Computed values

Formula & Symmetry & Method & ρ [g cm⁻³] & Energy above the convex hull of competing phases [meV/atom] & Atomization energy per atom [eV per atom] \\
\hline
YGd3O6 & R-3, rhombohedral & r²SCAN & 7.00 & 15 & 7.07 \\
HfRb2O3 & Cmcm, orthorhombic & r²SCAN & 5.69 & -50 & 5.43 \\